Computed values

r²SCAN run on ScZn2Ge (P4/mmm, #123) finished: formation energy per atom = -0.44 eV per atom
PBEsol run on LiZnGa (P3m1, #156) finished: formation energy per atom = -0.09 eV per atom
r²SCAN run on Tl2Ba2CuO6 (I4/mmm, #139) finished: formation energy per atom = -1.60 eV per atom
r²SCAN+rVV10 run on Li3Be2I7 (Cmce) finished: formation energy per atom = -0.99 eV per atom
r²SCAN run on BaMo3N6 (P6322, #182) finished: formation energy per atom = -0.37 eV per atom
r²SCAN+rVV10 run on K2NaCl3 (P-3m1) finished: formation energy per atom = -2.23 eV per atom
r²SCAN run on PbScO2F (P4/mmm, #123) finished: formation energy per atom = -2.78 eV per atom
rev-vdW-DF2 run on Hf2Te3I (P3m1, #156) finished: formation energy per atom = -0.77 eV per atom
r²SCAN run on Li4MgP2 (Pmm2, #25) finished: formation energy per atom = -0.80 eV per atom
r²SCAN run on Ag2HgBr4 (I-4) finished: formation energy per atom = -0.47 eV per atom
r²SCAN run on TiP-type HfP finished: formation energy per atom = -1.44 eV per atom
r²SCAN run on LaAg2Sn2 (I4/mmm) finished: formation energy per atom = -0.47 eV per atom
HSE06 run on Cu2ZrSeS2 (Pmma) finished: formation energy per atom = -0.97 eV per atom
r²SCAN run on BaZn8S9 (P-4m2, #115) finished: formation energy per atom = -1.12 eV per atom
r²SCAN run on ordered Na0.5Li2.5Sn (I41/amd, #141) finished: formation energy per atom = -0.37 eV per atom
r²SCAN run on RbNaBe2P2 (P-3m1, #164) finished: formation energy per atom = -0.54 eV per atom
r²SCAN run on Mg3Ti2B10 (P6/mmm, #191) finished: formation energy per atom = -0.55 eV per atom
r²SCAN run on LaAg2Si2 (I4/mmm, #139) finished: formation energy per atom = -0.49 eV per atom
r²SCAN run on K2Cd2SnSb (P4mm, #99) finished: formation energy per atom = -0.37 eV per atom
r²SCAN run on Ca3Sc2Ti3O12 (Ia-3d, #230) finished: formation energy per atom = -3.55 eV per atom
r²SCAN run on CaYAgS3 (R3m, #160) finished: formation energy per atom = -1.84 eV per atom
r²SCAN run on Ba2TiSnO6 (P4mm, #99) finished: formation energy per atom = -2.94 eV per atom
r²SCAN+rVV10 run on Cr3Si-type Ta3Si finished: formation energy per atom = -0.31 eV per atom [experiment: Ta3Si (P42/n): formation enthalpy = -154 kJ/mol, or -0.399 eV/atom (298 K)]
r²SCAN+D4 run on Hg2SbBr (Pmma, #51) finished: formation energy per atom = -0.23 eV per atom